Computed values

α-cristobalite SiO2(101) with 4.9 single silanols per nm², reaction O-Mn(iPr-amd)* + H2 → O-MnH* + HiPr-amd (co-reactant's ligand exchange; following O-H* + Mn(iPr-amd)2 → O-Mn(iPr-amd)* + HiPr-amd; the grafted Mn is bonded to one O and one OH of the surface; iPr-amd = N,N'-diisopropylacetamidinato), 1.63 nm² cell | r2SCAN+rVV10 | length of the new Mn-H bond in the product: 1.69 Å